Simulation summary

compound	space group	case	functional	remark	result	observed
BaY<sub>3</sub>Ru	P6<sub>3</sub>/mmc, No. 194	(10-10)-oriented surface, thickness t = 20.2 Å	r2SCAN+rVV10+SOC	-	electronic density of states near the Fermi level (within about 0.2 eV) 1.115 states/eV per atom	-
AgCuAsO<sub>4</sub>	I-4, No. 82	neutral Ag-on-Cu antisite, 28-atom supercell, referenced to the pure elements	BEEF-vdW	doubtful	defect formation enthalpy ΔH<sub>f</sub> 1.02 eV	-
SnSi<sub>2</sub>Ge<sub>3</sub>	P6<sub>3</sub>mc, No. 186	neutral Ge vacancy (next to 4 Si), 36-atom supercell, referenced to the pure elements	BEEF-vdW	doubtful: it includes the strain energy of another functional's geometry	defect formation enthalpy ΔH<sub>f</sub> 1.98 eV	-
ordered Mg<sub>0.25</sub>Cd<sub>0.75</sub>Se<sub>0.25</sub>Te<sub>0.75</sub>	Amm2, No. 38	Br atom occupying a Se lattice site, 1 of 4 replaced	HSE	doubtful: it includes the strain energy of another functional's geometry	substitution energy E<sub>sub</sub> 0.99 eV	-
UOF4	R3m	neutral O vacancy, 36-atom cell	MGGAC	-	net spin magnetic moment per cell 2 μB; largest local magnetic moment (spin contribution) 1.048 μB	-
Ta<sub>4</sub>Mn	I4/m, No. 87	(110)-oriented surface, thickness t = 15.3 Å	MGGAC	-	work function 4.24 eV	-
Pd<sub>3</sub>Sb<sub>2</sub>	Ibam, No. 72	-	GGA-PBEsol	-	electronic density of states near the Fermi level (within about 0.2 eV) 0.399 states/eV per atom; G<sub>VRH</sub> 32.35 GPa; VRH Young's modulus 89.45 GPa; Poisson's ratio ν<sub>H</sub> in the Hill approximation 0.383; longitudinal sound velocity v<sub>l</sub> (polycrystalline) 4.117 km/s; polycrystalline transverse sound velocity 1.795 km/s	-
Ga<sub>2</sub>AlPSb<sub>2</sub>	Cm, No. 8	Ge atom occupying a Sb lattice site, 1 of 10 replaced	PET-OMat-S+D3(BJ) (machine-learned potential)	-	substitution energy E<sub>sub</sub> 0.33 eV	-
Ti5Si	R32	(10-10) surface, 8.6 Å film	BEEF-vdW	doubtful: it includes the strain energy of another functional's geometry	E<sub>surf</sub> 2.09 J/m²	-
Mn5Si3	P63/mcm	-	r²SCAN	-	unit-cell edge length a 6.676 Å; unit cell dimension c 4.527 Å	a = 6.898, c = 4.802 Å (hexagonal D8_8)
TaNbW2Mo4	P2/m	-	r²SCAN	-	mean separation ⟨d⟩ between niobium and its 8 closest neighbors 2.761 Å; mean separation ⟨d⟩ between tungsten and its 8 closest neighbors 2.761 Å	-
V<sub>5</sub>Cr<sub>4</sub>Zn	P4/mmm, No. 123	(110)-oriented surface, thickness t = 4.1 Å	r²SCAN	-	electronic density of states near the Fermi level (within about 0.2 eV) 1.213 states/eV per atom	-